{"formula": "Mg₃Ta₂NbN₆", "sg": "No. 12", "xc": "HSE06", "remark": "doubtful: it includes the strain energy of another functional's geometry", "formation energy referenced to the R-3m phases of MgTaN₂ and MgNbN₂ [meV per atom]": -5.411}